| Compound | System | Functional | Remark | Result |
|---|---|---|---|---|
| (101) surface of α-cristobalite SiO$_{2}$ at a coverage of 4.9 OCH$_{3}$ nm⁻² | reaction MoOCl4 → MoOCl4* (with its Mo=O added across a bond of the surface's Si, which opens), 1.63 nm² slab cell, gas phase at 10 Pa | transition-state theory on ωB97M-V//r2SCAN+rVV10 | r2SCAN+rVV10 missed its lab check on sticking probabilities; with estimated vibrations | log10 of the first-order rate constant for reaction of the adsorbed species, in s⁻¹, at 250 °C -20.3 |
| bare Pt(111) | reaction C4H9S* + H2O → BuSH + OH* at a full inhibitor layer of butanethiol (bound by BuSH → C4H9S* + ½ H2; 5.4 per nm²), 1.67 nm² cell | r2SCAN+rVV10 | the reference surface relaxed to a lower form | d$_{TS}$(H–S) of the bond formed in the reaction 1.42 Å; d$_{TS}$(O–H) of the bond cleaved in the reaction 1.73 Å; shorter of the two scissile sulfur–platinum bond distances at the transition state 2.44 Å; sulfur–platinum distance in the transition state for the longer of the two such bonds broken in the reaction 2.99 Å; lower bound on the imaginary frequency of the transition state 166 cm⁻¹; ZPE(TS) − ZPE(separated reactants) -0.01 eV |